Computed values

Calculations on Ca(Ba) in barium gold gallium antimonide Ba₂Au₄Ga₃Sb in C222, #21 (1 in 6) with PET-MAD-S 1.6 (machine-learned potential) yield a ΔE_sub of 0.59 eV.

With HSE12, we obtain for a neutral As vacancy in La2AsTe in R-3m (28-atom cell) a DOS within ~0.4 eV of EF of 0.348 states/eV per atom.